Computed values

DFT-PBEsol predicts that CdSiPAs (Cc, No. 9) has a frequency of the lowest Γ-point optical mode (negative values denote imaginary frequencies) of 53.38 1/cm.

r2SCAN+SOC predicts that Ti_Nb in RhNb3 (Pm-3n, No. 223) (on 1 of 24 sublattice sites) has a substitution energy E_sub of -0.35 eV.

optB88-vdW gives La2Ni2Zn (C2/m) a volume of 20.7 Å3/atom.

DFT (LDA) gives Si substituting for Cu in Cu3AsS4 (P-43m) (1 in 12) a density of states within about 0.4 eV of the Fermi energy of 0.383 states/eV per atom.

DFT-r2SCAN gives neutral In_Ga (site 1 of 3) in Al2Ga3InAs6 (Pm, No. 6) (48-atom supercell) a calculated largest energy gap near the Fermi level of 1.034 eV and a calculated electronic gap between occupied and empty levels of 1.034 eV.

DFT (LDA) predicts that YNa2KBr5Cl (P1, No. 1) (remark: doubtful: it includes the strain energy of another functional's geometry) has a heat of formation of -2.01 eV atom⁻¹.

DFT-PBEsol gives Sb_Ge (next to 1 S) in SnGe3S2Te2 (Pm, No. 6) (on 1 of 12 sublattice sites) a substitution energy E_sub of 0.56 eV.

DFT-HSE06 predicts that GaInP2 (Cm, No. 8) has a volume of 22.9 Å3/atom.

r2SCAN+D3(BJ) gives a two-dimensional crystal of Nb2PdS4Se2 (C2/m, No. 12) (layer number N = 1) a density of states within about 0.2 eV of the Fermi energy of 0.168 states/eV per atom.

DFT-PBEsol gives Ti3TaMn2 (P4/mmm) (remark: without LO-TO splitting) a top zone-centre optical mode of 326 1/cm.

DFT-HSE06 gives neutral V_Bi (site 2 of 2) in Bi5PtSr8 (I-4, No. 82) (pure-element reservoirs, 28-atom supercell) (remark: doubtful: it includes the strain energy of another functional's geometry) a formation energy of 1.11 eV.

PET-OMat-S (machine-learned potential) gives Ni4Al (I4/m) a second-order elastic constant C44 of 116.2 GPa, a Poisson's ratio (Voigt–Reuss–Hill average) of 0.314, a longitudinal sound speed in the polycrystalline material of 6.132 km/s, a v_t (polycrystal) of 3.193 km/s and a Debye temperature Θ_D from the average sound velocity of 476.0 K.

SCAN+rVV10 predicts that Se_Br in IrLiCs2Br6 (P-3m1, No. 164) (on 1 of 18 sublattice sites) has a net magnetic moment of the simulation cell (spin only) of 0.999 μB and a maximum local spin moment of 0.390 μB.

DFT-HSE06 gives Sr_La in Al4CuAg3La2 (C222, No. 21) (on 1 of 6 sublattice sites) a substitution energy E_sub of 0.85 eV.

DFT-HSE06 gives the (10-10) facet of AlGa2Sb3 (P6_3mc, No. 186) (3.7 Å slab) an ionization energy of 5.44 eV.

DFT-HSE06 predicts that Mg2Ga5 (I4/mmm) has a density of states within about 0.4 eV of the Fermi energy of 0.204 states/eV per atom.

DFT-PBEsol predicts that the (010) facet of Sn2Ir2Ba (Fddd, No. 70) (5.8 Å slab) has a work function φ of 3.74 eV.

r2SCAN+D3(BJ)-ATM predicts that P substituting for O (4-fold site) in LaLuO3 (Pnma) (1 in 24) has a net magnetic moment of the simulation cell (spin only) of 1 μB and a maximum local spin moment of 0.475 μB.

TASK gives the (100) facet of Ag2MgGeSe4 (I-4, No. 82) (14.8 Å slab) a calculated VBM–CBM gap of 1.48 eV.

HSE12 predicts that the (001) facet of SnZrMg (P4/nmm, No. 129) (7.8 Å slab) has a density of states within about 0.2 eV of the Fermi energy of 0.407 states/eV per atom.

DFT-r2SCAN predicts that the (100) facet of VCsSSe2 (P-1, No. 2) (10.9 Å slab) has a specific surface energy of 0.23 J/m².

SevenNet-0 (machine-learned potential) predicts that neutral V_Zn in Zn4AuZr (P6/mmm, No. 191) (pure-element reservoirs, 36-atom supercell) has a formation energy of 0.25 eV.

DFT-PBEsol gives Rh5NiMnTa (Pmmm, No. 47) a net magnetization of 0.39 μ_B/atom.

DFT-PBEsol predicts that IrCrVSi (F-43m, No. 216) has a density of states within about 0.2 eV of the Fermi energy of 0.459 states/eV per atom and an average electron speed at the Fermi level of 2.510 10⁵ m/s.

DFT-HSE06 gives the (100) facet of Ni3Pt4Fe2 (C2/m, No. 12) (7.8 Å slab) (remark: doubtful: it includes the strain energy of another functional's geometry) a specific surface energy of 1.85 J/m².

DFT-PBEsol predicts that a neutral Ar interstitial in NaSrCuF6 (P312) (27-atom cell) has a net magnetic moment of the simulation cell (spin only) of 6 μB and a maximum local spin moment of 1.122 μB.

HSE06+D3 gives a two-dimensional crystal of Bi3SbS2Te4 (Pm, No. 6) (layer number N = 1) a cleavage energy of 0.25 J/m².

LDA (VWN) gives a two-dimensional crystal of SnAt2 (P6_3mc, No. 186) (3-layer) a calculated VBM–CBM gap of 1.18 eV.

r2SCAN+D3(BJ)-ATM gives Ga2In3P5 (Imm2, No. 44) a calculated largest energy gap near the Fermi level of 1.317 eV and a calculated electronic gap between occupied and empty levels of 1.317 eV.

DFT-r2SCAN gives the (001) facet of NbTa4C5 (I4/m, No. 87) (6.7 Å slab) a mean distance to the closest neighbouring atom of 2.156 angstrom, a slab thickness between the outermost nuclei of 4.690 angstrom and a minimum interatomic distance of 2.079 angstrom.

DFT-r2SCAN predicts that the (110) facet of AlCu2Ta (P4/mmm, No. 123) (6.1 Å slab) has a specific surface energy of 2.01 J/m².

r2SCAN+D3(BJ) gives In_Zn in GaZnMg (P-6m2, No. 187) (on 1 of 12 sublattice sites) (remark: doubtful: the cell's symmetry or starting geometry may have kept it from a lower structure) a substitution energy E_sub of 0.32 eV.